In2CrTeO8 [Cmmm] by r²SCAN -> net magnetization 0.17 Bohr magnetons per atom
NiTi2O5 [Cmcm] by EV93 -> net magnetization 0.25 Bohr magnetons per atom
Co3 Pd2 Pt1, (100) thin film, thickness t ≈ 11 Å (ordered-cell indices) by HISS -> net magnetization 1.29 Bohr magnetons per atom
(110) Al1 Au3 Mn2 surface [P4mm], 7.1-Å-thick slab by optB88-vdW -> net magnetization 1.39 Bohr magnetons per atom